TaNbPt2S6Se2 (Cm) / rev-vdW-DF2 (remark: doubtful: it includes the strain energy of another functional's geometry) / energy of mixing from NbPtS3Se and TaPtS3Se in the Pm structure: -0.229 meV/atom